First-principles data

Q: What does rev-vdW-DF2 give for an ordered monolayer of the sulfonic acid C18H38O3S (R-SO3H → RSO3* + H*, R = octadecyl, H* on a surface anion) on clean wz-ZnO(10-10) surface (3.98 molecules per nm², 2 per cell) (remark: this kind of calculation missed its lab check)?
A: The molecular layer thickness, taken as the vertical distance from the uncoated surface's top atom to the layer's top atom, H not counted is 19.5 angstrom.

Q: What does rev-vdW-DF2 give for an ordered monolayer of the carboxylic acid C8H8O2 (R-COOH → RCOO* + ½ H2, R = benzyl) on bare Co(0001) (3.17 molecules per nm², 1 per cell) (remark: this kind of calculation missed its lab check)?
A: The molecular layer thickness, taken as the vertical distance from the uncoated surface's top atom to the layer's top atom, H not counted is 6.3 angstrom.

Task: estimate the rev-vdW-DF2 result for an ordered monolayer of the phosphonic acid C18H39O3P (R-PO(OH)2 → RPO3H* + ½ H2, R = octadecyl) on clean Pt(111) single-crystal surface (5 molecules per nm², 1 per cell) (remark: this kind of calculation missed its lab check; includes a rearrangement of the surface).
Answer: molecular layer thickness, taken as the vertical distance from the uncoated surface's top atom to the layer's top atom, H not counted 22.6 angstrom

Task: estimate the rev-vdW-DF2 result for an ordered monolayer of the carboxylic acid C5H10O2 (R-COOH → RCOO* + ½ H2, R = butyl) on clean Cu(110) single-crystal surface (5.58 molecules per nm², 1 per cell) (remark: this kind of calculation missed its lab check).
Answer: molecular layer thickness, taken as the vertical distance from the uncoated surface's top atom to the layer's top atom, H not counted 6.9 angstrom

Q: What does rev-vdW-DF2 give for an ordered monolayer of the phosphonic acid C10H6F17O3P (R-PO(OH)2 → RPO3* + H2, R = 1H,1H,2H,2H-perfluorodecyl) on bare Al(111) (2.42 molecules per nm², 1 per cell) (remark: this kind of calculation missed its lab check)?
A: The molecular layer thickness, taken as the vertical distance from the uncoated surface's top atom to the layer's top atom, H not counted is 12.1 angstrom.

Q: What does rev-vdW-DF2 give for an ordered monolayer of the carboxylic acid C13H26O2 (R-COOH → RCOO* + H*, R = dodecyl, H* on a surface anion) on bare rutile TiO2(110) (3.49 molecules per nm², 2 per cell) (remark: this kind of calculation missed its lab check; sensitive to the slab's thickness)?
A: The molecular layer thickness, taken as the vertical distance from the uncoated surface's top atom to the layer's top atom, H not counted is 11.4 angstrom.